DFT results

| Compound | Case | Method | Remark | Result |
|---|---|---|---|---|
| Ni(PF3)4* → Ni(PF3)3* + PF3* over NiAl(110) terminated by Al and Ni, CH3 precoverage 2.4 nm⁻² | periodic surface cell of 1.64 square nanometres | harmonic transition-state theory on RPBE//rev-vdW-DF2 | may be too fast, as any rise to the separated fragments isn't counted; the reactant is unbound in this method, so this means little | log10 of the forward rate constant in s⁻¹ (200 °C) -2.9; log10 of the forward rate constant in s⁻¹ (300 °C) -0.1; log10 of the forward rate constant in s⁻¹ (400 °C) 1.9 |
| the reaction cod* + O* → cyclo[CH2CH2CHCHCH2CHCHCH]* + OH* on Ir(100) | cod: 1,5-cyclooctadiene | harmonic transition-state theory on rev-vdW-DF2 | this method missed its lab check on barriers | log10 of the forward rate constant in s⁻¹ (200 °C, per site at unit coverages) 3.4; log10 of the forward rate constant in s⁻¹ (300 °C, per site at unit coverages) 5.0; log10 of the forward rate constant in s⁻¹ (400 °C, per site at unit coverages) 6.1; log10 of the backward rate constant in s⁻¹ (300 °C, per site at unit coverages) -0.8 |
| cleavage of NH3* into NH2* and H* on the (111) face of rhodium predosed with 2.5 Me-amd per square nanometre | 1.57 nm² cell, Me-amd: N,N'-dimethylacetamidinate | harmonic transition-state theory on r²SCAN+rVV10//rev-vdW-DF2 | the same calculation in rev-vdW-DF2 missed its lab check on clean surfaces' barriers; the slab's lower magnetic state isn't used | log10 of the forward rate constant in s⁻¹ (200 °C) 2.1; log10 of the forward rate constant in s⁻¹ (300 °C) 4.1; log10 of the forward rate constant in s⁻¹ (400 °C) 5.6; log10 of the backward rate constant in s⁻¹ (300 °C, per site at unit coverages) 2.4; log10 of the reaction probability per collision from the gas (300 °C, if the layer doesn't block it) -4.1 |
| reaction CH3C(CH2)CH2* → tmm* + H* on Al/Cu-terminated η2-CuAl(001) (axes b < c < a) | tmm: trimethylenemethane | harmonic transition-state theory on RPBE//rev-vdW-DF2 | the barrier may be too low, as DFT didn't follow the whole path | log10 of the forward rate constant in s⁻¹ (200 °C) 3.5; log10 of the forward rate constant in s⁻¹ (300 °C) 5.1; log10 of the forward rate constant in s⁻¹ (400 °C) 6.2; log10 of the backward rate constant in s⁻¹ (300 °C, per site at unit coverages) 3.5 |
| CNH2* dissociation into NH2* and C* on Mo/Si-terminated t-MoSi2(110) | - | harmonic transition-state theory on optB88-vdW//rev-vdW-DF2 | the same calculation in rev-vdW-DF2 missed its lab check on barriers | log10 of the forward rate constant in s⁻¹ (200 °C) 1.7; log10 of the forward rate constant in s⁻¹ (300 °C) 3.8; log10 of the forward rate constant in s⁻¹ (400 °C) 5.3; log10 of the backward rate constant in s⁻¹ (300 °C, per site at unit coverages) 0.4 |
| the reaction Cu(cyclo[CCHCHCHCH])(P(CH3)3)* → Cu(P(CH3)3)* + cyclo[CCHCHCHCH]* on Al/Cu-terminated θ-CuAl2(101) | - | harmonic transition-state theory on RPBE//rev-vdW-DF2 | - | log10 of the forward rate constant in s⁻¹ (200 °C) 9.6; log10 of the forward rate constant in s⁻¹ (300 °C) 10.0; log10 of the forward rate constant in s⁻¹ (400 °C) 10.3; log10 of the backward rate constant in s⁻¹ (300 °C, per site at unit coverages) 7.5 |
| reaction Ru(Me-amd)(CO)* → Ru(CO)* + Me-amd* on Ru(10-15) precovered with 11.8 O per nm² | 1.35 nm² cell, Me-amd: N,N'-dimethylacetamidinate | harmonic transition-state theory on r²SCAN+rVV10//rev-vdW-DF2 | the same calculation in rev-vdW-DF2 missed its lab check on clean surfaces' barriers; the saddle has no imaginary mode on a rigid slab; the search may have missed a lower arrangement of the layer; DFT didn't follow the whole path | log10 of the forward rate constant in s⁻¹ (200 °C) 0.0; log10 of the forward rate constant in s⁻¹ (300 °C) 1.9; log10 of the forward rate constant in s⁻¹ (400 °C) 3.2 |
| the reaction Mo((CH3)3CN)2(CH3NCH2)(N(CH3)2)* → Mo((CH3)3CN)2(N(CH3)2)* + CH3NCH2* on Si-terminated Mo5Si3(110) | - | harmonic transition-state theory on optB88-vdW//rev-vdW-DF2 | the same calculation in rev-vdW-DF2 missed its lab check on barriers; the barrier may be too low, as DFT didn't follow the whole path | log10 of the forward rate constant in s⁻¹ (200 °C) 10.2; log10 of the forward rate constant in s⁻¹ (300 °C) 10.7; log10 of the forward rate constant in s⁻¹ (400 °C) 11.0; log10 of the backward rate constant in s⁻¹ (300 °C, per site at unit coverages) -3.5 |
| the reaction Mo(CH2CHCH2)Cp(CO)2* → MoCp(CO)2* + CH2CHCH2* on Mo(110) precovered with 9.1 CO per nm² | 1.75 nm² cell | harmonic transition-state theory on r²SCAN+rVV10//rev-vdW-DF2 | the same calculation in rev-vdW-DF2 missed its lab check on clean surfaces' barriers; the barrier may be far too high, as the path may not begin at the reactant's lowest pose; may be too fast, as any rise to the separated fragments isn't counted | log10 of the forward rate constant in s⁻¹ (200 °C) 2.0; log10 of the forward rate constant in s⁻¹ (300 °C) 4.1; log10 of the forward rate constant in s⁻¹ (400 °C) 5.5 |
| reaction Ti(N(CH3)2)3(Cp)* → Ti(CH3NCH2)(N(CH3)2)2(Cp)* + H* on Si/Ti-terminated C54-TiSi2(131) (axes a < b < c) | - | harmonic transition-state theory on r²SCAN+rVV10//rev-vdW-DF2 | the same calculation in rev-vdW-DF2 missed its lab check on barriers; an adsorbate's ring lies on the surface, and has nearly left its metal; the barrier may be too low, as DFT didn't follow the whole path | log10 of the forward rate constant in s⁻¹ (200 °C) 2.6; log10 of the forward rate constant in s⁻¹ (300 °C) 4.3; log10 of the forward rate constant in s⁻¹ (400 °C) 5.5 |
| the reaction Si2Cl6* → SiCl2SiCl3* + Cl* on Ni-terminated δ-Ni2Si(100) (axes b < a < c) precovered with 3.8 CO per nm² | 1.05 nm² cell | harmonic transition-state theory on RPBE//rev-vdW-DF2 | the layer rearranges into a higher form than its reference, and a lower one may exist; DFT didn't follow the whole path; may be too fast, as any rise to the separated fragments isn't counted; the reactant is unbound in this method, so this means little | log10 of the forward rate constant in s⁻¹ (200 °C) -1.3; log10 of the forward rate constant in s⁻¹ (300 °C) 0.9; log10 of the forward rate constant in s⁻¹ (400 °C) 2.5 |
| reaction Ru(dmbd)(CO)3* → Ru(CO)3* + dmbd* on Al-terminated RuAl(100) precovered with 1.9 CH3CH(CH2)CH3 per nm² | 1.61 nm² cell, dmbd: 2,3-dimethylbutadiene | harmonic transition-state theory on RPBE//rev-vdW-DF2 | DFT didn't follow the whole path; may be too fast, as any rise to the separated fragments isn't counted; the reactant is unbound in this method, so this means little | log10 of the forward rate constant in s⁻¹ (200 °C) 10.6; log10 of the forward rate constant in s⁻¹ (300 °C) 11.0; log10 of the forward rate constant in s⁻¹ (400 °C) 11.4 |
| reaction HfF* + H* → Hf* + HF* on Hf/N-terminated HfN(100) | - | harmonic transition-state theory on optB88-vdW//rev-vdW-DF2 | the same calculation in rev-vdW-DF2 missed its lab check on barriers; freeing the products takes more than this barrier; a lower minimum lies just before the saddle; only an estimate, as no saddle converged; a reactant or product has no intact minimum | log10 of the forward rate constant in s⁻¹ (200 °C, per site at unit coverages) -16.9; log10 of the forward rate constant in s⁻¹ (300 °C, per site at unit coverages) -11.8; log10 of the forward rate constant in s⁻¹ (400 °C, per site at unit coverages) -8.2 |
| Cl loss from NiCl2* to give NiCl* and Cl* on the Si-terminated (111) facet of NiSi2 already carrying 6.1 I adatoms per nm² | periodic surface cell of 1.15 square nanometres | harmonic transition-state theory on optB88-vdW//rev-vdW-DF2 | the same calculation in rev-vdW-DF2 missed its lab check on clean surfaces' barriers; a bond is so stretched that an adsorbate may be little more than its pieces; further bonds break past the saddle | log10 of the forward rate constant in s⁻¹ (200 °C) 11.0; log10 of the forward rate constant in s⁻¹ (300 °C) 11.3; log10 of the forward rate constant in s⁻¹ (400 °C) 11.4 |
| the reaction MoBr4* + Si* → MoBr3* + SiBr* on Si-terminated Mo3Si(110) precovered with 8.9 Si per nm² | 1.35 nm² cell | harmonic transition-state theory on RPBE//rev-vdW-DF2 | an adsorbed state may be short-lived; only an estimate, as no saddle converged; may be too fast, as any rise to the separated fragments isn't counted | log10 of the forward rate constant in s⁻¹ (200 °C, per site at unit coverages) 4.4; log10 of the forward rate constant in s⁻¹ (300 °C, per site at unit coverages) 5.9; log10 of the forward rate constant in s⁻¹ (400 °C, per site at unit coverages) 6.9 |
| dissociation of adsorbed SiH3Cl into adsorbed SiH3 and adsorbed Cl on the Si-terminated (10-12) surface of TaSi2 precovered with 9.2 Cl per nm² | periodic surface cell of 1.53 square nanometres | harmonic transition-state theory on rev-vdW-DF2 | this method missed its lab check on clean surfaces' barriers; the surface itself rearranges; the layer rearranges into a lower form than its reference; the layer has a lower arrangement that the search missed; the barrier may be too high, as the path starts above the reactants' lowest state; counts from the reactant's rearranged layer; the top may be too high, as its layer is in a higher form than the reactant's; may include a further rebuilding of the surface; the layer is metastable | log10 of the forward rate constant in s⁻¹ (200 °C) -19.8; log10 of the forward rate constant in s⁻¹ (300 °C) -14.5; log10 of the forward rate constant in s⁻¹ (400 °C) -10.8 |
| reaction SiI3OC(CH3)(CHC(CH3)(O))* ⟶ acac* + SiI3* on a NiSi(010) slab terminated by Ni and Si (cell axes ordered b < a < c) | acac: acetylacetonate | harmonic transition-state theory on RPBE//rev-vdW-DF2 | a lower, chelated state may have been missed; it probably has a faster way to split; may include a sideways shift of the top layer, which this method favours; only an estimate, as no saddle converged | log10 of the forward rate constant in s⁻¹ (200 °C) 13.0; log10 of the forward rate constant in s⁻¹ (300 °C) 13.1; log10 of the forward rate constant in s⁻¹ (400 °C) 13.1 |
| elementary step ScBr3(ads) + H(ads) → ScBr2(ads) + HBr(ads) on ScSi(010) (Sc/Si termination, axes c < a < b) | - | harmonic transition-state theory on r²SCAN+rVV10//rev-vdW-DF2 | the same calculation in rev-vdW-DF2 missed its lab check on barriers; the path's real top is probably higher; probably too high; only an estimate, as no saddle converged | log10 of the forward rate constant in s⁻¹ (200 °C, per site at unit coverages) -20.4; log10 of the forward rate constant in s⁻¹ (300 °C, per site at unit coverages) -14.2; log10 of the forward rate constant in s⁻¹ (400 °C, per site at unit coverages) -9.9 |
| splitting of adsorbed SiBr2I2 into adsorbed SiBr2I and one iodine adatom on the silicon-terminated (210) face of TiSi (axis lengths b < c < a) | - | harmonic transition-state theory on RPBE//rev-vdW-DF2 | an adsorbate has partly split; it probably has a faster way to split; no saddle, as the path falls straight to the products; further bonds break past the saddle | log10 of the forward rate constant in s⁻¹ (200 °C) 11.7; log10 of the forward rate constant in s⁻¹ (300 °C) 11.8; log10 of the forward rate constant in s⁻¹ (400 °C) 11.9 |
| the reaction Hf(N(CH3)2)2(Cp)* → Hf(N(CH3)2)(Cp)* + N(CH3)2* on Si-terminated HfSi(210) (axes b < c < a) | - | harmonic transition-state theory on r²SCAN+rVV10//rev-vdW-DF2 | the same calculation in rev-vdW-DF2 missed its lab check on barriers | log10 of the forward rate constant in s⁻¹ (200 °C) 0.9; log10 of the forward rate constant in s⁻¹ (300 °C) 3.2; log10 of the forward rate constant in s⁻¹ (400 °C) 4.7; log10 of the backward rate constant in s⁻¹ (300 °C, per site at unit coverages) 5.4 |
| the reaction Al(N(CH3)2)2Cl* → Al(N(CH3)2)Cl* + N(CH3)2* on Al-terminated Ni2Al3(10-11) | - | harmonic transition-state theory on r²SCAN+rVV10//rev-vdW-DF2 | the same calculation in rev-vdW-DF2 missed its lab check on barriers | log10 of the forward rate constant in s⁻¹ (200 °C) 4.0; log10 of the forward rate constant in s⁻¹ (300 °C) 5.7; log10 of the forward rate constant in s⁻¹ (400 °C) 6.9; log10 of the backward rate constant in s⁻¹ (300 °C, per site at unit coverages) 6.4; log10 of the reaction probability per collision from the gas (300 °C) 0.0 |
| SiH3N(CH3)2* → SiH2N(CH3)2* + H* reaction on CO-precovered (6.2 CO/nm²) RuSi(110) of CsCl type with Ru/Si termination | periodic surface cell of 0.97 square nanometres | harmonic transition-state theory on optB88-vdW//rev-vdW-DF2 | the same calculation in rev-vdW-DF2 missed its lab check on clean surfaces' barriers; the surface itself rearranges; an adsorbed state may be short-lived; may be too fast, as any rise to the separated fragments isn't counted | log10 of the forward rate constant in s⁻¹ (200 °C) 7.0; log10 of the forward rate constant in s⁻¹ (300 °C) 8.1; log10 of the forward rate constant in s⁻¹ (400 °C) 8.8 |
| reaction SiH3CH3* → CH3* + SiH3* on Si-terminated CoSi2(111) precovered with 3.4 acac per nm² | 1.49 nm² cell, acac: acetylacetonate | harmonic transition-state theory on RPBE//rev-vdW-DF2 | the surface itself rearranges; the layer has a lower arrangement that the search missed; the layer rearranges into a higher form than its reference, and a lower one may exist; the barrier may be too low, as DFT didn't follow the whole path; the reactant is unbound in this method, so this means little | log10 of the forward rate constant in s⁻¹ (200 °C) -13.3; log10 of the forward rate constant in s⁻¹ (300 °C) -8.9; log10 of the forward rate constant in s⁻¹ (400 °C) -5.8 |
| the reaction SiH3Cl* → SiH2Cl* + H* on Si-terminated NbSi2(10-12) precovered with 7.8 CH3O per nm² | 1.53 nm² cell | harmonic transition-state theory on optB88-vdW//rev-vdW-DF2 | the same calculation in rev-vdW-DF2 missed its lab check on clean surfaces' barriers; the surface itself rearranges; an adsorbed state may be short-lived; it may split as it lands; the layer rearranges into a higher form than its reference, and a lower one may exist; the barrier may be far too high, as the top wasn't joined to the reactant; no saddle, as the path falls straight to the products | log10 of the forward rate constant in s⁻¹ (200 °C) 0.5; log10 of the forward rate constant in s⁻¹ (300 °C) 2.2; log10 of the forward rate constant in s⁻¹ (400 °C) 3.4 |
| the reaction Al(CH3)3F* → Al(CH3)3* + F* on Al-terminated Al3Ta(110) precovered with 8.6 C per nm² | 1.4 nm² cell | harmonic transition-state theory on r²SCAN+rVV10//rev-vdW-DF2 | the same calculation in rev-vdW-DF2 missed its lab check on clean surfaces' barriers; the surface itself rearranges; the layer rearranges into a lower form than its reference; the layer has a lower arrangement that the search missed; counts from the reactant's rearranged layer; may include a further rebuilding of the surface; further bonds break past the saddle | log10 of the forward rate constant in s⁻¹ (200 °C) 2.5; log10 of the forward rate constant in s⁻¹ (300 °C) 4.6; log10 of the forward rate constant in s⁻¹ (400 °C) 6.1 |
| the reaction SiH3CH3* → CH3* + SiH3* on Si-terminated tetragonal WSi2(112) precovered with 16.9 F per nm² | 1.24 nm² cell | harmonic transition-state theory on optB88-vdW//rev-vdW-DF2 | the same calculation in rev-vdW-DF2 missed its lab check on clean surfaces' barriers; the surface itself rearranges; the layer rearranges into a lower form than its reference; the layer has a lower arrangement that the search missed; the barrier may be too high, as the path starts above the reactants' lowest state; counts from the reactant's rearranged layer; the top may be too high, as its layer is in a higher form than the reactant's; may include a further rebuilding of the surface; only an estimate, as no saddle converged | log10 of the forward rate constant in s⁻¹ (200 °C) -50.3; log10 of the forward rate constant in s⁻¹ (300 °C) -39.6; log10 of the forward rate constant in s⁻¹ (400 °C) -32.1 |